(100)-oriented tetragonal Pb2OF2 surface (space group P4_2/nmc), slab thickness = 12.3 Å / DFT-LDA / valence band maximum below the vacuum level 6.78 eV
cubic Al4RuCo7Ta4 (space group P-43m) / DFT (PBEsol) / net magnetization 0.38 μ_B/atom
monoclinic RhLaSi2 (space group P2_1/m) / OFR2 (remark: doubtful: it includes the strain energy of another functional's geometry) / formation energy -0.95 eV per atom
(010)-oriented monoclinic InAg2Sr2 surface (space group C2/c), slab thickness = 6.1 Å / DFT-LDA / workfunction 2.16 eV
(110)-oriented tetragonal B4CO4 surface (space group I-4), slab thickness = 16.1 Å / hybrid DFT (HSE06) / average nearest-neighbor distance 1.472 Å / vertical distance between the film's topmost and bottommost nuclei 15.12 Å / min. internuclear distance 1.359 Å
Sc5AuCu4 (space group P4/mmm), (101) surface, 12.7 Å film / DFT (r2SCAN) / surface energy 1.63 J m⁻²
monoclinic GaZn4 (space group C2/m) / DFT (PBEsol) / electronic density of states near the Fermi level (within about 0.4 eV) 0.280 states/eV per atom
orthorhombic Sc5PBi3As (space group Imm2) / DFT (r2SCAN) / mean As–neighbor distance (6 nearest neighbors) 2.798 Å